First-principles data

Compound  Symmetry  System  Method  Remark  Result
OH-terminated amorphous InGaZnO₄ (6.9 OH nm⁻²)  -  O atom (bonded to C) of intact adsorbed CO, coverage 0.86 per nm²  r²SCAN ΔSCF on r²SCAN+rVV10 geometries  not checked against measurements; one small patch, and a learned potential made the glass; the surface is metastable, as it has a lower form; at best metastable, as a reacted form is lower; a bond of the surface opens  chemical shift ΔEb of the oxygen 1s binding energy relative to oxygen bonded to carbon in CO vapour -6.36 eV; O 1s BE shift, initial-state part (reference: O bonded to C in gas-phase CO) -2.98 eV; O 1s final-state shift (screening part only) vs. C-bonded O in CO(g) -3.38 eV
α-quartz silicon(IV) oxide  P3₂21, trigonal  nearest-neighbor Oᵢ–Hf(Si) pair, charge 0, atom: O with 1 O at 1.54 Å, 1 Hf at 2.05 Å and 1 Si at 2.08 Å, part of the defect  HSE06 ΔSCF on r²SCAN geometries  such values missed their lab check  ΔBE(O 1s) vs. defect-free bulk 0.88 eV
amorphous In-Ga-Zn oxide (In:Ga:Zn = 1:2:1)  -  O atom (neighbours Zn at 1.93 Å (which has 4 O), Ga at 1.96 Å (4 O), In at 2.14 Å (5 O), In at 2.58 Å (6 O); 2.04 Å from the defect) at an O vacancy holding one H (charge -1; as H on metal; the missing O was bonded to 1 In, 2 Ga and 1 Zn; nearest metals Ga at 1.8 Å, In at 2.0 Å, In at 2.2 Å, Zn at 2.5 Å and In at 3.2 Å)  r²SCAN ΔSCF  not checked against measurements; a learned potential made the glass; the structure isn't a minimum in HSE06; metals trap two of the electrons, and in HSE06 such forms are almost never as stable as charge +1; without the cell's charged background, about 0.2 eV higher per unit of positive charge  core-electron binding energy shift ΔCEBE of O 1s from the O mean in the defect-free film -0.95 eV
Al2O3 on Ge(001)  -  O atom (bonded to 3 Al at 1.77 to 1.88 Å; 6.0 Å into the amorphous Al2O3 from the interface) in a stack  r²SCAN ΔSCF on HSE06 geometries  atoms' shifts narrowly missed their lab check; one small model of the interface  O 1s core-level shift with respect to the mean binding energy in the a-Al₂O₃ interior 0.44 eV
a-Al₂O₃ on a-InGaZn₄O₇  -  O atom (bonded to 1 Si at 1.65 Å and 2 Zn at 2.05 to 2.09 Å; bonded to the added Si; 1.5 Å into the amorphous InGaZn4O7 from the interface) at Si on Zn's site with added H (charge +3; 2.3 Å into the amorphous InGaZn4O7 from the interface) in a stack  PBEsol ΔSCF on HSE06 geometries  atoms' shifts narrowly missed their lab check; one small model of the interface; includes a wider rearrangement of the stack  O 1s core-level shift (CLS) referenced to the same atom in the defect-free cell 1.76 eV; O 1s core-level shift in the initial-state approximation, with respect to the same atom in the absence of the defect 1.31 eV; final-state relaxation contribution to the O 1s BE shift vs. the same atom with no defect 0.45 eV
amorphous HfO₂ layer between (001)-oriented TiN electrodes with an additional 5.2 oxygen atoms per square nanometre  -  O atom (bonded to 1 B at 1.38 Å and 2 Hf at 2.15 to 2.26 Å; bonded to the added B; 3.5 Å into the amorphous HfO2 from the electrode's outer plane) at interstitial B (2.4 Å into the amorphous HfO2 from the electrode's outer plane) in a stack  LAK ΔSCF on r²SCAN geometries  atoms' shifts narrowly missed their lab check; one small model of the interface; the stack has a lower, rebuilt form; includes a wider rearrangement of the stack  O 1s core-level shift (CLS) referenced to the same atom in the defect-free cell 1.47 eV
amorphous InZnO_x (In/Zn = 1/2)  -  O atom (neighbours Zn at 1.97 Å (which has 4 O), Zn at 1.98 Å (4 O), Zn at 2.00 Å (4 O), Zn at 2.02 Å (4 O)), defect-free, quenched sample 1  r²SCAN ΔSCF  not checked against measurements; a learned potential made the glass  core-electron binding energy shift ΔCEBE of O 1s from the O mean in the defect-free film 0.49 eV
β-Ga2O3  C2/m  Y on Ga's site, charge 0, on the Ga site with 6 O at 1.94 to 2.07 Å, atom: O with 2 Ga at 1.82 Å and 1 Y at 2.14 Å, 2.1 Å from the defect  PBEsol ΔSCF on r²SCAN geometries  such values missed their lab check  O 1s binding energy shift with respect to the corresponding site in the pristine bulk -0.29 eV; O 1s core-level binding energy shift relative to the average over O sites in the perfect crystal -0.18 eV